Simulation summary

At the DFT (PBEsol) level, a slab cut parallel to the (11-20) plane of MoTiC (thickness ≈ 8 Å, Hf substituted for the outermost Ti) shows a D(E) averaged from about 0.2 eV below to about 0.2 eV above E_F of 0.786 states/eV per atom.
According to DFT-LDA, the (11-20) face of Ni4MgP2 (space group No. 166) (7.5 Å thick layer) has a D(E) averaged from about 0.2 eV below to about 0.2 eV above E_F of 0.721 states/eV per atom.
At the WC level, TiAl6 (space group C2/m) shows a D(E) averaged from about 0.2 eV below to about 0.2 eV above E_F of 0.682 states/eV per atom.
At the HSE06 hybrid DFT level, a (10-10) film of Ti2ZnN (about 13 Å thick, with Cr for the outermost Ti) shows a D(E) averaged from about 0.2 eV below to about 0.2 eV above E_F of 0.329 states/eV per atom, a near-E_F spin polarization of 19.70 % and a highest spin moment of any atom of 2.908 μ_B.
According to SOGGA, TaZrHf2Si2 (space group No. 42) has a D(E) averaged from about 0.2 eV below to about 0.2 eV above E_F of 0.421 states/eV per atom.
According to DFT (PBEsol), Al6Cu3Mn (space group No. 156) has a D(E) averaged from about 0.2 eV below to about 0.2 eV above E_F of 0.354 states/eV per atom, a near-E_F spin polarization of -41.47 % and a highest spin moment of any atom of 1.584 μ_B.
According to r2SCAN meta-GGA, the (010) surface of Au4CuGa (space group Cmmm) (10.9 Å film) has a D(E) averaged from about 0.2 eV below to about 0.2 eV above E_F of 0.310 states/eV per atom.
At the v2-sregTM level, AgPdY2 (space group No. 123) shows a D(E) averaged from about 0.2 eV below to about 0.2 eV above E_F of 0.791 states/eV per atom and a mean carrier speed at the Fermi energy of 4.687 10⁵ m/s.
At the TASK level, the (001) face of CuAu2 (space group No. 139) (17.2 Å thick layer) (remark: doubtful) shows a D(E) averaged from about 0.2 eV below to about 0.2 eV above E_F of 0.231 states/eV per atom.
According to MGGAC, the (101) face of Ni4CaSi2 (space group No. 140) (10.1 Å thick layer) (remark: doubtful: the cells may differ in a second way, such as a distortion that only some of them made, so their differences needn't come from the stated change) has a D(E) averaged from about 0.2 eV below to about 0.2 eV above E_F of 0.538 states/eV per atom.
At the vdW-DF2 level, the (11-20) face of ZnCuOS (space group No. 156) (5.0 Å thick layer) shows a D(E) averaged from about 0.2 eV below to about 0.2 eV above E_F of 0.797 states/eV per atom.
According to rVV10, a nanosheet of CuFeO (space group No. 129) (thickness of 2 layers) (remark: not the ground state) has a D(E) averaged from about 0.2 eV below to about 0.2 eV above E_F of 0.749 states/eV per atom, a near-E_F spin polarization of -49.54 % and a highest spin moment of any atom of 2.946 μ_B.
According to DFT (PBEsol), a (001) film of TiPtAu (about 8 Å thick (on the ordered crystal's own axes), with Cu for the outermost Au) has a D(E) averaged from about 0.2 eV below to about 0.2 eV above E_F of 1.030 states/eV per atom.
At the GAM level, the (100) surface of CaRhSiN (space group P4/nmm) (5.8 Å film) shows a D(E) averaged from about 0.2 eV below to about 0.2 eV above E_F of 0.297 states/eV per atom.
At the MS-PBEl level, RhPd2Cu5 (space group I4/mmm) shows a D(E) averaged from about 0.2 eV below to about 0.2 eV above E_F of 0.912 states/eV per atom.
According to r2SCAN meta-GGA, the (10-11) surface of MoPd4 (space group R-3m) (7.1 Å film) (remark: doubtful) has a D(E) averaged from about 0.2 eV below to about 0.2 eV above E_F of 1.428 states/eV per atom.
At the HSE06 hybrid DFT level, the (10-10) surface of NbMnAs (space group P-62m) (11.1 Å film) (remark: not the ground state) shows a D(E) averaged from about 0.2 eV below to about 0.2 eV above E_F of 0.380 states/eV per atom, a near-E_F spin polarization of -0.41 % and a highest spin moment of any atom of 3.975 μ_B.
At the DFT (PBEsol) level, a slab cut parallel to the (001) plane of NiBaGe (thickness: approx. 8 Å, indexing: ordered cell, substitution: Si for outermost Ge) shows a D(E) averaged from about 0.2 eV below to about 0.2 eV above E_F of 0.840 states/eV per atom.
According to HSE06 hybrid DFT, the (110) surface of TiRuRhAl (space group F-43m) (8.5 Å film) has a D(E) averaged from about 0.2 eV below to about 0.2 eV above E_F of 0.315 states/eV per atom.
According to r2SCAN meta-GGA, the (11-20) face of Al3Pd4Ti (space group No. 166) (10.9 Å thick layer) has a D(E) averaged from about 0.2 eV below to about 0.2 eV above E_F of 0.568 states/eV per atom.
At the SOGGA level, SnPtY (space group No. 189) shows a D(E) averaged from about 0.2 eV below to about 0.2 eV above E_F of 0.327 states/eV per atom.
According to r2SCAN meta-GGA, the (101) face of AuMgBa (space group No. 129) (15.9 Å thick layer) has a D(E) averaged from about 0.2 eV below to about 0.2 eV above E_F of 0.680 states/eV per atom.
At the DFT-LDA level, a nanosheet of NiFe2Te2 (space group No. 72) (thickness of 2 layers) shows a D(E) averaged from about 0.2 eV below to about 0.2 eV above E_F of 1.004 states/eV per atom, a near-E_F spin polarization of -25.19 % and a highest spin moment of any atom of 2.543 μ_B.
According to SG4, Ga4CuY5 (space group No. 123) has a D(E) averaged from about 0.2 eV below to about 0.2 eV above E_F of 0.638 states/eV per atom.